W substituting for Zr in zircon-type ZrSiO4 was studied in HSE, where its highest stable charge q equals 2 e. Ar in an interstitial position in Zn4SeS3 (space group P-43m) (atomically ordered alloy) was studied in r2SCAN with HSE06 band edges (remark: the carriers may be the host's own; a lower state may be missing; a further charge may be stable), where its highest stable charge q equals 2 e and its lower limit of the stable charge states equals 0.00 e. Mn substituting for Si in silicon carbodiimide nitride (space group Aea2) was studied in DD-RSH-CAM (remark: a charge may not be stable; the carriers may be the host's own; this method missed its lab check), where its highest stable charge q equals 3 e. Within r2SCAN+rVV10 with HSE06 band edges, Co substituting for Sb in alpha-antimony telluride (remark: a further charge may be stable; this method missed its lab check) is found to have a highest stable charge q of 0.00 e.